Computed values

crystal  case  theory  remark  log10 of the uptake selectivity for Mo(110) over SiO₂ (ratio of rates) at 250 °C  log10 of the uptake selectivity for Mo(110) over SiO₂ (ratio of rates) at 400 °C  log10 of the uptake selectivity for Mo(110) over SiO₂ (ratio of rates) at 550 °C
clean Mo(110) surface versus an a-SiO₂ surface with 4.1 OH groups per nm²  initial uptake of TaCl5 with no inhibitor, precursor at 10 Pa  transition-state theory on rev-vdW-DF2//r²SCAN+rVV10 (no better than guessing on published processes)  this method missed its lab check on sticking probabilities; first steps on ideal surfaces, not a film's selectivity; one patch of a glass that a learned potential made; the slab has a lower form; this approach missed its lab check on selectivity; uptake on Mo(110) may be too high  0.4  0.8  1.0